Relaxed structures from a DFT study of CH2OH adsorbed on Rh(111) precovered with 1.3 acac per nm²

They can include metastable forms and reference structures, such as a clean host or a free molecule. Learned potentials proposed many of the starting structures, and made any amorphous part.

A slab (C11H17O5Rh100), relaxed in rev-vdW-DF2 with the first 50 atoms held:
133
Lattice="13.4753 0 0 -6.7377 11.67 0 0 0 25" pbc="T T F"
Rh 0 1.556 6
Rh 2.695 1.556 6
Rh 5.39 1.556 6
Rh 8.085 1.556 6
Rh 10.78 1.556 6
Rh -1.347 3.89 6
Rh 1.348 3.89 6
Rh 4.043 3.89 6
Rh 6.738 3.89 6
Rh 9.433 3.89 6
Rh -2.695 6.224 6
Rh 0 6.224 6
Rh 2.695 6.224 6
Rh 5.39 6.224 6
Rh 8.085 6.224 6
Rh -4.043 8.558 6
Rh -1.347 8.558 6
Rh 1.348 8.558 6
Rh 4.043 8.558 6
Rh 6.738 8.558 6
Rh -5.39 10.892 6
Rh -2.695 10.892 6
Rh 0 10.892 6
Rh 2.695 10.892 6
Rh 5.39 10.892 6
Rh 1.348 0.778 8.2
Rh 4.043 0.778 8.2
Rh 6.738 0.778 8.2
Rh 9.433 0.778 8.2
Rh 12.128 0.778 8.2
Rh 0 3.112 8.2
Rh 2.695 3.112 8.2
Rh 5.39 3.112 8.2
Rh 8.085 3.112 8.2
Rh 10.78 3.112 8.2
Rh -1.347 5.446 8.2
Rh 1.348 5.446 8.2
Rh 4.043 5.446 8.2
Rh 6.738 5.446 8.2
Rh 9.433 5.446 8.2
Rh -2.695 7.78 8.2
Rh 0 7.78 8.2
Rh 2.695 7.78 8.2
Rh 5.39 7.78 8.2
Rh 8.085 7.78 8.2
Rh -4.043 10.114 8.2
Rh -1.347 10.114 8.2
Rh 1.348 10.114 8.2
Rh 4.043 10.114 8.2
Rh 6.738 10.114 8.2
Rh 12.124 2.33 10.35
Rh 5.393 4.666 10.35
Rh 8.081 9.335 10.338
Rh 10.778 0.002 10.361
Rh 1.32 2.307 10.405
Rh 4.037 2.323 10.358
Rh 6.75 2.344 10.397
Rh 9.447 2.352 10.428
Rh -0.003 4.669 10.351
Rh 2.696 4.664 10.351
Rh 8.093 4.668 10.358
Rh 10.773 4.672 10.377
Rh -4.027 6.995 10.355
Rh -1.358 7.011 10.398
Rh 1.354 7.007 10.351
Rh 4.068 7.002 10.431
Rh 6.738 7.001 10.35
Rh -2.695 9.341 10.355
Rh -0.004 9.338 10.366
Rh 2.702 9.341 10.373
Rh 5.368 9.325 10.368
Rh -4.035 11.663 10.368
Rh -1.351 11.666 10.368
Rh 1.368 11.668 10.389
Rh 6.733 11.664 10.355
Rh 2.693 1.533 12.535
Rh 5.367 1.533 12.535
Rh 8.082 1.562 12.532
Rh -1.319 3.926 12.505
Rh 1.348 3.895 12.529
Rh 3.997 3.859 12.516
Rh 0.025 6.221 12.517
Rh 2.677 6.199 12.525
Rh 8.077 6.264 12.538
Rh 1.337 8.544 12.507
Rh -4.085 8.568 12.486
Rh 6.745 8.58 12.503
Rh -5.37 10.886 12.511
Rh 0.014 10.913 12.515
Rh 5.413 10.877 12.545
Rh -0.016 1.561 12.609
Rh 10.787 1.627 12.552
Rh 6.676 3.843 12.553
Rh 5.392 6.18 12.601
Rh -2.701 6.255 12.568
Rh 4.058 8.543 12.598
Rh -1.332 8.583 12.564
Rh 9.42 3.937 12.725
Rh -2.681 10.854 12.709
Rh 2.708 10.896 12.714
O 12.002 1.23 14.268
O 6.398 5.087 14.253
C 7.648 5.647 14.49
C 5.055 11.544 14.497
O -2.901 6.108 14.628
O 3.806 8.843 14.611
C 8.698 4.595 14.678
O -1.723 8.925 14.71
C -2.446 10.194 14.658
C 3.596 11.245 14.654
C 3.072 9.919 14.822
C 10.083 4.906 14.871
H -2.336 8.177 14.901
H 9.752 0.385 15.116
H -3.426 10.082 15.145
H 8.338 3.672 15.154
H -1.49 3.945 15.212
H 6.803 7.499 15.206
H 1.223 8.86 15.186
H -1.813 10.93 15.172
H -6.423 11.191 15.238
C 7.588 6.781 15.491
C 6.012 10.959 15.513
H 8.553 7.3 15.552
C 1.803 9.699 15.608
H 5.883 9.871 15.581
H 1.171 10.597 15.632
H 10.577 2.965 15.72
C 10.976 3.985 15.656
H 7.336 6.372 16.487
H 5.805 11.407 16.503
H 2.079 9.421 16.641
H -2.391 4.401 16.674

A slab (C11H17O5Rh100), relaxed in rev-vdW-DF2 with the first 50 atoms held:
133
Lattice="13.4753 0 0 -6.7377 11.67 0 0 0 25" pbc="T T F"
Rh 0 1.556 6
Rh 2.695 1.556 6
Rh 5.39 1.556 6
Rh 8.085 1.556 6
Rh 10.78 1.556 6
Rh -1.347 3.89 6
Rh 1.348 3.89 6
Rh 4.043 3.89 6
Rh 6.738 3.89 6
Rh 9.433 3.89 6
Rh -2.695 6.224 6
Rh 0 6.224 6
Rh 2.695 6.224 6
Rh 5.39 6.224 6
Rh 8.085 6.224 6
Rh -4.043 8.558 6
Rh -1.347 8.558 6
Rh 1.348 8.558 6
Rh 4.043 8.558 6
Rh 6.738 8.558 6
Rh -5.39 10.892 6
Rh -2.695 10.892 6
Rh 0 10.892 6
Rh 2.695 10.892 6
Rh 5.39 10.892 6
Rh 1.348 0.778 8.2
Rh 4.043 0.778 8.2
Rh 6.738 0.778 8.2
Rh 9.433 0.778 8.2
Rh 12.128 0.778 8.2
Rh 0 3.112 8.2
Rh 2.695 3.112 8.2
Rh 5.39 3.112 8.2
Rh 8.085 3.112 8.2
Rh 10.78 3.112 8.2
Rh -1.347 5.446 8.2
Rh 1.348 5.446 8.2
Rh 4.043 5.446 8.2
Rh 6.738 5.446 8.2
Rh 9.433 5.446 8.2
Rh -2.695 7.78 8.2
Rh 0 7.78 8.2
Rh 2.695 7.78 8.2
Rh 5.39 7.78 8.2
Rh 8.085 7.78 8.2
Rh -4.043 10.114 8.2
Rh -1.347 10.114 8.2
Rh 1.348 10.114 8.2
Rh 4.043 10.114 8.2
Rh 6.738 10.114 8.2
Rh 4.04 2.336 10.35
Rh 6.739 2.338 10.349
Rh -1.352 6.997 10.343
Rh 2.704 9.338 10.35
Rh 8.086 0.001 10.357
Rh 10.798 0.005 10.402
Rh 1.336 2.327 10.355
Rh 9.433 2.34 10.369
Rh 12.112 2.317 10.364
Rh -0.004 4.662 10.353
Rh 2.691 4.672 10.354
Rh 5.4 4.676 10.356
Rh 8.108 4.666 10.418
Rh 10.782 4.66 10.358
Rh 1.32 6.989 10.396
Rh 4.044 7.006 10.355
Rh 6.75 7.004 10.385
Rh 9.43 6.975 10.39
Rh -2.701 9.33 10.352
Rh -0.002 9.339 10.351
Rh 5.414 9.327 10.409
Rh 8.081 9.329 10.359
Rh 6.743 11.65 10.4
Rh -4.052 11.664 10.355
Rh -1.38 11.657 10.398
Rh 8.048 1.549 12.513
Rh 0.005 1.574 12.518
Rh 2.702 1.612 12.515
Rh 5.386 1.577 12.524
Rh -1.311 3.884 12.549
Rh 1.372 3.896 12.516
Rh 4.049 3.902 12.527
Rh 6.716 3.88 12.525
Rh 2.683 6.223 12.528
Rh 5.357 6.213 12.521
Rh -2.663 6.3 12.526
Rh 4.025 8.538 12.519
Rh -4.027 8.568 12.526
Rh -1.315 8.608 12.503
Rh 1.355 8.577 12.527
Rh -0.012 10.902 12.529
Rh 2.664 10.884 12.519
Rh 10.776 1.574 12.572
Rh -0.007 6.243 12.606
Rh 8.099 6.221 12.572
Rh -2.718 10.919 12.607
Rh -5.393 10.963 12.556
Rh 9.45 3.883 12.713
Rh 6.753 8.552 12.739
Rh 5.355 10.878 12.65
O -1.446 5.959 14.248
O -4.169 10.577 14.257
C -1.656 4.603 14.49
C -4.337 9.217 14.491
O 10.544 1.913 14.603
C 10.361 4.319 14.641
O 7.981 6.487 14.602
C 7.692 8.877 14.682
C 4.814 10.829 14.687
C 9.805 3.01 14.793
H 3.726 11.032 14.76
C 7.22 7.535 14.863
H 5.043 9.813 15.025
H 9.767 5.146 15.053
H 7.963 1.956 15.189
H -2.308 8.928 15.182
H 7.121 9.674 15.175
H 11.832 0.941 15.3
H 0.34 4.315 15.257
H 5.438 6.39 15.257
O 12.306 0.076 15.399
C -0.694 4.045 15.518
C -3.335 8.664 15.48
C 8.54 2.808 15.586
H -0.769 2.953 15.586
H 7.911 3.709 15.583
H -3.415 7.572 15.552
C 6.006 7.225 15.7
H 5.339 8.084 15.837
H -0.93 4.48 16.507
H -3.531 9.108 16.474
H 8.815 2.564 16.628
H 6.358 6.893 16.693

A slab (C11H17O5Rh100), relaxed in rev-vdW-DF2 with the first 50 atoms held:
133
Lattice="13.4753 0 0 -6.7377 11.67 0 0 0 25" pbc="T T F"
Rh 0 1.556 6
Rh 2.695 1.556 6
Rh 5.39 1.556 6
Rh 8.085 1.556 6
Rh 10.78 1.556 6
Rh -1.347 3.89 6
Rh 1.348 3.89 6
Rh 4.043 3.89 6
Rh 6.738 3.89 6
Rh 9.433 3.89 6
Rh -2.695 6.224 6
Rh 0 6.224 6
Rh 2.695 6.224 6
Rh 5.39 6.224 6
Rh 8.085 6.224 6
Rh -4.043 8.558 6
Rh -1.347 8.558 6
Rh 1.348 8.558 6
Rh 4.043 8.558 6
Rh 6.738 8.558 6
Rh -5.39 10.892 6
Rh -2.695 10.892 6
Rh 0 10.892 6
Rh 2.695 10.892 6
Rh 5.39 10.892 6
Rh 1.348 0.778 8.2
Rh 4.043 0.778 8.2
Rh 6.738 0.778 8.2
Rh 9.433 0.778 8.2
Rh 12.128 0.778 8.2
Rh 0 3.112 8.2
Rh 2.695 3.112 8.2
Rh 5.39 3.112 8.2
Rh 8.085 3.112 8.2
Rh 10.78 3.112 8.2
Rh -1.347 5.446 8.2
Rh 1.348 5.446 8.2
Rh 4.043 5.446 8.2
Rh 6.738 5.446 8.2
Rh 9.433 5.446 8.2
Rh -2.695 7.78 8.2
Rh 0 7.78 8.2
Rh 2.695 7.78 8.2
Rh 5.39 7.78 8.2
Rh 8.085 7.78 8.2
Rh -4.043 10.114 8.2
Rh -1.347 10.114 8.2
Rh 1.348 10.114 8.2
Rh 4.043 10.114 8.2
Rh 6.738 10.114 8.2
Rh 12.125 2.327 10.347
Rh -4.038 6.999 10.347
Rh 8.079 9.339 10.341
Rh 2.703 -0.001 10.366
Rh 5.39 0 10.369
Rh 1.322 2.314 10.404
Rh 4.042 2.33 10.355
Rh 6.749 2.331 10.379
Rh 9.431 2.307 10.396
Rh 0 4.672 10.353
Rh 2.702 4.668 10.354
Rh 5.414 4.65 10.391
Rh 8.089 4.657 10.356
Rh 10.779 4.663 10.352
Rh -1.375 7.007 10.426
Rh 1.346 7.006 10.355
Rh 4.05 7.012 10.389
Rh 6.754 6.984 10.388
Rh -2.695 9.345 10.353
Rh -0.005 9.339 10.364
Rh 2.697 9.342 10.369
Rh 5.371 9.323 10.366
Rh 1.365 11.668 10.416
Rh 4.045 11.663 10.357
Rh 6.738 11.666 10.354
Rh 2.694 1.554 12.53
Rh 5.358 1.561 12.52
Rh 10.81 1.629 12.534
Rh -1.313 3.935 12.506
Rh 1.364 3.906 12.532
Rh 4.034 3.894 12.527
Rh 9.447 3.903 12.534
Rh 0.007 6.222 12.53
Rh 2.687 6.208 12.526
Rh 5.395 6.218 12.522
Rh 1.334 8.542 12.509
Rh -4.066 8.6 12.487
Rh 6.743 8.578 12.512
Rh -5.365 10.895 12.513
Rh 0.008 10.902 12.508
Rh 5.426 10.879 12.545
Rh -0.01 1.569 12.613
Rh 8.096 1.563 12.585
Rh -2.718 6.239 12.607
Rh 8.088 6.301 12.557
Rh 4.05 8.548 12.603
Rh -1.348 8.58 12.579
Rh 6.745 3.899 12.728
Rh -2.672 10.887 12.682
Rh 2.718 10.885 12.69
O 12.012 1.25 14.264
O 9.322 5.932 14.273
C 9.122 4.569 14.494
C 5.054 11.566 14.492
O 7.86 1.859 14.61
O 3.773 8.87 14.608
C 3.593 11.279 14.632
C 7.666 4.268 14.661
C -2.323 10.388 14.652
C 7.131 2.946 14.819
O -1.754 9.047 14.756
C 3.051 9.96 14.803
H -2.49 8.406 14.873
H 9.737 0.432 15.054
H 7.087 5.082 15.118
H -1.566 11.063 15.077
H 5.271 1.914 15.187
H -2.342 4.205 15.202
H 1.186 8.931 15.177
H -3.27 10.435 15.21
H -6.43 11.203 15.242
C 10.094 3.983 15.493
C 6.003 10.966 15.507
C 5.869 2.734 15.619
H 9.972 2.895 15.565
C 1.773 9.773 15.582
H 5.876 9.877 15.559
H 1.159 10.684 15.58
H 5.249 3.639 15.664
H 9.908 4.434 16.486
H 5.789 11.403 16.5
H 6.153 2.436 16.645
H 2.036 9.518 16.625

A slab (C11H17O5Rh100), relaxed in rev-vdW-DF2 with the first 50 atoms held:
133
Lattice="13.4753 0 0 -6.7377 11.67 0 0 0 25" pbc="T T F"
Rh 0 1.556 6
Rh 2.695 1.556 6
Rh 5.39 1.556 6
Rh 8.085 1.556 6
Rh 10.78 1.556 6
Rh -1.347 3.89 6
Rh 1.348 3.89 6
Rh 4.043 3.89 6
Rh 6.738 3.89 6
Rh 9.433 3.89 6
Rh -2.695 6.224 6
Rh 0 6.224 6
Rh 2.695 6.224 6
Rh 5.39 6.224 6
Rh 8.085 6.224 6
Rh -4.043 8.558 6
Rh -1.347 8.558 6
Rh 1.348 8.558 6
Rh 4.043 8.558 6
Rh 6.738 8.558 6
Rh -5.39 10.892 6
Rh -2.695 10.892 6
Rh 0 10.892 6
Rh 2.695 10.892 6
Rh 5.39 10.892 6
Rh 1.348 0.778 8.2
Rh 4.043 0.778 8.2
Rh 6.738 0.778 8.2
Rh 9.433 0.778 8.2
Rh 12.128 0.778 8.2
Rh 0 3.112 8.2
Rh 2.695 3.112 8.2
Rh 5.39 3.112 8.2
Rh 8.085 3.112 8.2
Rh 10.78 3.112 8.2
Rh -1.347 5.446 8.2
Rh 1.348 5.446 8.2
Rh 4.043 5.446 8.2
Rh 6.738 5.446 8.2
Rh 9.433 5.446 8.2
Rh -2.695 7.78 8.2
Rh 0 7.78 8.2
Rh 2.695 7.78 8.2
Rh 5.39 7.78 8.2
Rh 8.085 7.78 8.2
Rh -4.043 10.114 8.2
Rh -1.347 10.114 8.2
Rh 1.348 10.114 8.2
Rh 4.043 10.114 8.2
Rh 6.738 10.114 8.2
Rh -0.002 4.662 10.347
Rh -2.691 9.336 10.347
Rh -4.046 11.667 10.342
Rh 5.391 0.014 10.36
Rh 8.084 0.009 10.351
Rh 10.781 0.008 10.37
Rh 1.344 2.331 10.351
Rh 4.044 2.333 10.356
Rh 6.736 2.337 10.368
Rh 9.449 2.336 10.424
Rh 12.127 2.328 10.357
Rh 2.682 4.644 10.433
Rh 10.777 4.642 10.397
Rh 5.384 4.664 10.364
Rh 8.094 4.667 10.373
Rh -1.351 6.997 10.354
Rh 1.349 7.001 10.354
Rh 4.049 7.002 10.355
Rh 6.759 6.985 10.389
Rh 9.436 6.993 10.356
Rh -5.374 9.319 10.387
Rh -0.03 9.33 10.401
Rh 2.692 9.34 10.354
Rh 5.397 9.347 10.389
Rh 6.718 11.656 10.366
Rh 0.02 1.542 12.543
Rh 2.686 1.543 12.492
Rh 8.066 1.548 12.527
Rh 6.732 3.907 12.5
Rh -1.321 3.963 12.536
Rh -2.677 6.24 12.531
Rh 5.385 6.243 12.525
Rh 0.034 6.271 12.506
Rh 2.705 6.256 12.534
Rh 4.028 8.55 12.526
Rh 1.342 8.57 12.532
Rh 6.743 8.557 12.521
Rh -5.387 10.909 12.511
Rh -2.692 10.95 12.507
Rh -0.005 10.922 12.527
Rh 2.664 10.88 12.512
Rh 1.325 3.9 12.617
Rh 4.043 3.895 12.584
Rh 9.44 3.9 12.591
Rh -4.034 8.646 12.556
Rh -1.361 8.587 12.607
Rh 5.39 10.883 12.604
Rh 10.788 1.548 12.691
Rh 5.381 1.59 12.67
Rh 8.098 6.247 12.729
O -0.118 3.574 14.275
O -2.794 8.275 14.255
C -0.351 2.219 14.491
C -2.994 6.916 14.487
C 11.662 1.942 14.633
C 5.042 2.044 14.647
O 9.197 4.21 14.616
O 5.102 11.203 14.609
C 9.026 6.621 14.656
C 11.119 0.624 14.805
O 4.324 3.314 14.764
C 8.484 5.305 14.83
H 3.378 3.125 14.94
H 4.462 1.244 15.13
H 6.013 2.189 15.14
H 11.073 2.766 15.058
H 8.454 7.441 15.111
H 1.63 1.754 15.223
H 6.601 4.325 15.228
H -0.984 6.564 15.202
H 2.526 11.262 15.199
C 0.579 1.601 15.514
C -2.022 6.335 15.489
C 9.848 0.439 15.596
H 0.396 0.521 15.598
H 9.231 1.348 15.592
C 7.231 5.122 15.648
H -2.14 5.246 15.561
H 6.638 6.044 15.708
H 0.408 2.078 16.497
H -2.214 6.786 16.481
H 10.121 0.193 16.638
H 7.524 4.814 16.668
